Computed values

Nd (0001) (P6$_3$/mmc)/Ag$_2$SiS$_3$ (10$\bar{1}$) (P2$_1$/c) was studied in r2SCAN+rVV10, where its d$_{min}$ (film–substrate) equals 2.69 Å and its potential step due to the interface dipole equals -1.33 eV.